AlAs₂In₅N₄ (P3m1)
functional: GGA-PBEsol
mean atomic volume: 18.1 Å^3/atom

Hg₃MgS₂Se₂ (R3̄m), in the MgPb₃S₂Se₂ lattice
functional: HSE
N(E) within ~0.2 eV of EF: 0.308 states/eV per atom

Ni₂PdZn (P4/mmm), in the PdNi₂Al lattice
functional: r²SCAN
N(E) within ~0.2 eV of EF: 0.666 states/eV per atom
average Fermi velocity: 3.843 10⁵ m/s
spin polarization around the Fermi energy: -61.81 %
highest spin moment of any atom: 0.634 μB

Al₂Ru (Pnma)
functional: GGA-PBEsol
bulk modulus K: 173 GPa

La₂Nb₂O₉Sr (I4/mmm)
functional: r²SCAN
electron effective mass: 0.45 m₀

CoInSr (Pnma)
functional: HSE
N(E) within ~0.4 eV of EF: 0.641 states/eV per atom
Voigt–Reuss–Hill shear modulus: 22.23 GPa
VRH Young's modulus: 57.88 GPa
Hill-averaged Poisson ratio: 0.302
longitudinal sound velocity vl (polycrystalline): 3.512 km s⁻¹
speed of sound (shear waves, polycrystal): 1.872 km s⁻¹

In4AsP3S8Se8 (C2)
functional: GGA-PBEsol
formation energy: -0.27 eV/atom

ClCs₂I₃Sr (Immm)
functional: r²SCAN
elastic-constant Debye temperature TD: 108.5 K

Y3RuPb3Ge2 (P-62m)
functional: r²SCAN+SOC
mean atomic volume: 23.7 Å^3/atom

cubic MgO₄Ti₂, -2.4% (111) biaxial strain
functional: LDA
N(E) within ~0.4 eV of EF: 0.570 states/eV per atom

MoSe₄Te₂V₂ (P3m1)
functional: HSE
remark: doubtful: it includes the strain energy of another functional's geometry
formation energy: -0.67 eV/atom

Ir₆TiV (P6̄m2)
functional: HSE
N(E) within ~0.2 eV of EF: 0.339 states/eV per atom

K2MgZrSe3S (C2/m), C2/m order with 50% unlike pairs
functional: PET-OMat-S (machine-learned potential)
mean atomic volume: 26.1 Å^3/atom

AgNbO₄Zn (I4̄)
functional: LDA
theoretical band gap Eg: 1.90 eV

ZrNb2ReS8 (P3m1), +6.75% shear strain between [1-100] and [11-20]
functional: r²SCAN+D3(BJ)
theoretical band gap Eg: 0.00 eV

CaLaGdCu6 (P63/mmc)
functional: HSE
N(E) within ~0.4 eV of EF: 0.493 states/eV per atom
spin polarization around the Fermi energy: 4.72 %
highest spin moment of any atom: 7.227 μB